Simulation summary

HSE06 run on HfAgCuIn, (110) surface slab, about 14 Å thick finished: vacuum work function = 4.33 eV
HSE06 run on Ca₄PBr₅ (C2/m) finished: shortest interatomic distance = 2.828 Å
PBEsol run on KRuS₃ (R3̄m) finished: bulk modulus B = 32 GPa
SG4 run on Ni₂AuSn₂Sb₂(101̄1) (R3̄m), 3.7 Å film finished: electronic density of states near the Fermi level (within about 0.2 eV) = 0.546 states/eV per atom
vdW-DF2 run on ordered Hf₀.₄Zr₀.₆N(110) (I4/mmm), 9.1 Å film (remark: doubtful: it includes the strain energy of another functional's geometry) finished: E_surf = 1.32 J/m2
LDA run on RuSe₂ (ruthenium diselenide) (C2/m) finished: electronic density of states near the Fermi level (within about 0.4 eV) = 0.417 states/eV per atom
HSE06 run on CsF₂, (001) surface slab, about 11 Å thick, with Cl for the outermost F finished: vacuum work function = 6.06 eV
HSE06 run on VNiGa (P-6m2), (11-20) surface, 8.1 Å film finished: calculated band gap E_g = 0.00 eV
r2SCAN run on Mg3CdAsSe2I (P1) (remark: doubtful) finished: direction-averaged hole mass m_h (harmonic mean) = 0.647 m0
rev-vdW-DF2 run on Ga₃S₄ (C2/m) finished: mean atomic volume = 18.7 Å3/atom
r2SCAN+SOC run on Ru6Pt (R-3m), (11-20) surface, 6.7 Å film finished: calculated band gap E_g = 0.00 eV
PBEsol run on YRh₂B₂C (I4/mmm) finished: mean atomic volume = 12.0 Å3/atom